Computed values

| compound | case | method | remark | O 1s BE shift (initial state only) vs. mean O BE of the defect-free film [eV] | initial-state chemical shift of the O 1s XPS binding energy from the same atom's defect-free value [eV] |
|---|---|---|---|---|---|
| reduced-density amorphous InGaZnO4 (ρ = 5.53 g cm⁻³) | O atom (bonded to 2 In, 1 Ga and 1 Zn; 3.26 Å from the defect) at interstitial H (charge -1; as a hydroxyl; nearest metals Ga at 2.4 Å, In at 2.8 Å, In at 2.8 Å, Ga at 2.9 Å and Zn at 2.9 Å) | r²SCAN | not checked against measurements; a learned potential made the glass; it may ionize in a larger cell; metals trap two of the electrons, and in HSE06 such forms are almost never as stable as charge +1; includes a lasting rearrangement of the glass; without the cell's charged background, about 0.2 eV higher per unit of positive charge; with the core hole its sign may differ | 0.21 | 0.19 |